DFT results

compound, symmetry, case, theory, remark, result, experiment
antiperovskite La3InC, -, "neutral missing C atom, calculated in a cell of 40 atoms", revPBE, -, density of states within about 0.4 eV of the Fermi level 0.760 states/eV per atom, -
hcp Cu(0001) slab, -, film thickness 4.2 Å, PET-OMAD-S (machine-learned potential), -, surface energy 1.6 J/m2, Cu (Fm-3m): mean surface energy = 1.7 J/m² (solid-vapor)
Fe2CoCu, Pmmm, -, EAM (force field), -, volume 12 Å³/atom, -
ordered Zr0.6Ti0.4N(100) slab, C2/m, film thickness 3.5 Å, PBE, -, density of states within about 0.2 eV of the Fermi level 0.650 states/eV per atom, -
Re2AlB2, Cmmm, "(110) surface, 8.8 Å film", LDA, -, density of states within about 0.2 eV of the Fermi level 0.559 states/eV per atom, -
SnSSe, P-3m1, "Ta substitutional on Sn, Ta doping level: 25%", PBE+D3(BJ), "doubtful: the moment doesn't fit the electron count, so bands are partly filled on this k-mesh", theoretical gap between filled and empty levels 0.000 eV, -
NbNi2Al, Fm-3m, "Mn substituting for Nb, 1 in 8", WC, -, density of states within about 0.4 eV of the Fermi level 0.721 states/eV per atom; spin polarisation near the Fermi level 0.63 %; net spin moment of the cell 3.032 μB; largest spin moment on one atom 3.358 μB, -
CoNiSi4, P4/mmm, "neutral Ni vacancy, 24-atom cell", PBEsol, -, mean outward shift of the defect site's first shell of neighbours -0.060 Å; largest shift of a host atom 0.061 Å, -
wolframite InNbO4(001) slab, -, film thickness 10.4 Å, PBE, -, mean distance to the nearest neighbour 1.946 Å; distance between the film's outermost nuclei 9.542 Å; shortest distance between two atoms 1.815 Å, -
Si2GeC, Pm, -, PET-MAD-S 1.6 (machine-learned potential), -, energy of mixing from SiGe and SiC in the Pm structure 50.11 meV/atom, -
monoclinic HfO2(010) slab, P2_1/c, film thickness 7.8 Å, SCAN, doubtful: it includes the strain energy of another functional's geometry, surface energy 2.9 J/m2, -
PtNi2, P-3m1, "(10-11) surface, 8.5 Å film", PBEsol, -, mean distance to the nearest neighbour 2.418 Å; distance between the film's outermost nuclei 7.107 Å; shortest distance between two atoms 2.344 Å, -
Pb3S2Se, Immm, -, PBEsol, -, lattice constant a 4.218 Å; lattice constant b 5.978 Å; lattice constant c 12.66 Å, -
ordered Mg0.25Zn0.75SiN2, R-3m, -, PBEsol, -, electron effective mass 0.41 m_e, -
TaMoGe2Si2, C2/m, -, SevenNet-l3i5 (machine-learned potential), -, lowest optical phonon at the zone centre (negative if imaginary) 115.1 cm⁻¹, -
Cd3S2Se, P3m1, "neutral missing S atom (site 1 of 4), calculated in a cell of 36 atoms", HSE06@PBE, -, theoretical widest gap near the Fermi level 1.537 eV; theoretical gap between filled and empty levels 1.537 eV, -